DFT results

RPBE ΔSCF on r²SCAN+rVV10 geometries run on bare Ru(0001), Hf atom (bonded to 4 N, and to Ru of the surface) of intact adsorbed Hf(NMe2)4, coverage 0.99 per nm² (remark: not checked against measurements; less sure for a transition metal in a compound) finished: core-level Hf 4f7/2 binding-energy shift (relative to Hf bonded to 4 N in gaseous Hf(NMe2)4, after adding the adsorbate-free surface's work function) = -0.16 eV
PBEsol ΔSCF on r²SCAN+rVV10 geometries run on bare C54-phase TiSi2(001), Hf atom (bonded to 4 I, and to 2 Si and 2 Ti of the surface) of intact adsorbed HfI4, adsorbate coverage of 0.64 per nm² (remark: not checked against measurements; the thin slab distorts; the surface is metastable, as it has a lower form; less sure for a transition metal in a compound) finished: work-function-corrected Hf 4f7/2 binding energy shift vs. Hf with 4 bonded I neighbours in HfI4 vapour (Φ of the adsorbate-free surface added) = -4.08 eV
r²SCAN ΔSCF on r²SCAN+rVV10 geometries run on OH-terminated m-HfO2(-111) (terminal OH: 2.3 nm⁻², bridging OH: 2.3 nm⁻²), surface Hf atom (bonded to 6 O, and to Cl of the adsorbate; 1.9 Å below the adsorbate-free surface's top heavy atom; one of 2 alike) beside intact adsorbed TiCl4, adsorbate coverage of 0.76 per nm² (remark: its lab check passed, but had no case like this; a bond of the surface opens; less sure for a transition metal in a compound) finished: Hf 4f7/2 core-level shift with respect to the substrate line = 0.01 eV, initial-state term of ΔEB(Hf 4f7/2) relative to the substrate line = -0.01 eV, Hf 4f7/2 XPS shift due to final-state effects, measured from the substrate's own peak = 0.02 eV
HSE06 ΔSCF on r²SCAN+rVV10 geometries run on clean (101)-oriented anatase-type TiO2 surface, Hf atom (in Cl3Hf; bonded to 3 Cl, and to 3 O of the surface) of the adsorbed product of the step HfCl4 → HfCl3* + Cl*, adsorbate coverage of 0.86 per nm² (remark: not checked against measurements; the product may have lower forms; less sure for a transition metal in a compound) finished: shift in Hf 4f7/2 core ionisation energy relative to hafnium attached to 4 Cl in HfCl4 gas = -1.74 eV
HSE06 ΔSCF on r²SCAN+rVV10 geometries run on α-cristobalite SiO2(101) with 4.9 single silanols per nm², Hf atom (in C6H19GaHfN3O2; bonded to O and 3 N) of the adsorbed product of the step Ga-O-H* + Hf(NMe2)4 → Ga-O-Hf(NMe2)3* + HNMe2 (earlier: GaMe3 binds at O-H and loses Me as CH4, then H2O replaces the grafted group's Me with OH, releasing CH4 (twice)), coverage 0.61 per nm² (remark: not checked against measurements; the product may have lower forms; less sure for a transition metal in a compound) finished: Hf 4f7/2 binding energy shift relative to Hf bonded to 4 N in gas-phase Hf(NMe2)4 = 0.63 eV
PBEsol ΔSCF on r²SCAN+rVV10 geometries run on clean rutile SnO2(110) surface, Hf atom (in Cl3Hf; bonded to 3 Cl, and to 3 O of the surface) of the adsorbed product of the step HfCl4 → HfCl3* + Cl*, adsorbate coverage of 0.78 per nm² (remark: not checked against measurements; the product may have lower forms; less sure for a transition metal in a compound) finished: shift in Hf 4f7/2 core ionisation energy relative to hafnium attached to 4 Cl in HfCl4 gas = -0.90 eV
r²SCAN ΔSCF on r²SCAN+rVV10 geometries run on β-Si3N4(0001) surface with 6.0 NH2 and 6.0 NH groups per nm², Hf atom (in C9H24HfN3; bonded to 3 N, and to 2 N of the surface) of the adsorbed product of the step N-H* + Hf(NEtMe)4 → N-Hf(NEtMe)3* + HNEtMe, adsorbate coverage of 0.67 per nm² (remark: not checked against measurements; the product may have lower forms; less sure for a transition metal in a compound) finished: Hf 4f7/2 BE shift (ref. Hf bound to 4 N in gaseous TEMAH) = -0.88 eV, initial-state part of the Hf 4f7/2 shift (relative to Hf bonded to 4 N in gaseous Hf(NEtMe)4) = -0.05 eV, final-state (screening) part of the Hf 4f7/2 shift (relative to Hf bonded to 4 N in gaseous Hf(NEtMe)4) = -0.83 eV
PBEsol ΔSCF on r²SCAN+rVV10 geometries run on germanium (100) surface (2×1) whose dimers each carry one hydrogen atom and one OH group, with all the groups on the same side of the row, Hf atom (in C9H24HfN3; bonded to 3 N, and to O of the surface) of the adsorbed product of the step O-H* + Hf(NEtMe)4 → O-Hf(NEtMe)3* + HNEtMe, adsorbate coverage of 0.78 per nm² (remark: not checked against measurements; the product may have lower forms; less sure for a transition metal in a compound) finished: Hf 4f7/2 BE shift (ref. Hf bound to 4 N in gaseous TEMAH) = -0.21 eV
PBEsol ΔSCF on r²SCAN+rVV10 geometries run on clean (100) surface of silicon with p(2×2) ordering of buckled dimers, Hf atom (in C9H24HfN3; bonded to 3 N, and to Si of the surface) of the adsorbed product of the step Hf(NEtMe)4 → Hf(NEtMe)3* + NEtMe*, adsorbate coverage of 0.85 per nm² (remark: not checked against measurements; the product may have lower forms; less sure, as electrons probably drifted into a level that the hole pulls down; less sure for a transition metal in a compound) finished: Hf 4f7/2 BE shift (ref. Hf bound to 4 N in gaseous TEMAH) = 0.65 eV